Simulation summary

r²SCAN+rVV10 gives AuGaTe$_{2}$ (#122) a calculated E$_{g}$^SOC of 0.00 eV. r²SCAN+U gives CaFe2(P2O7)2 (P-1) a Curie point temperature of 31 K, a mean-field ordering temperature of 47 K, a Weiss temperature of -57 K and a magnon energy bandwidth of 5.4 meV.